First-principles data

We ran r2SCAN+rVV10 on rescaled r2SCAN geometries on O in an interstitial position (O_i) in NiSi (space group Pnma) (p(O2) = 1 bar, compound formation neglected) (remark: not checked against measurements) and found that its log10 of the oxygen solubility (atoms per host atom) at 100 °C is -4.4, its log10 of the oxygen solubility (atoms per host atom) at 400 °C is -4.5 and its log10 of the oxygen solubility (atoms per host atom) at 800 °C is -4.5.